Computed values

Within r²SCAN, Ag$_{4}$CaLi$_{2}$ (I4/mmm) is found to have a net magnetic moment μ of 0.0 μ_B/atom.